Calculated properties

tetragonal TiTaPd4 in P4/mmm
functional: DFT (r2SCAN)
bulk modulus: 201 GPa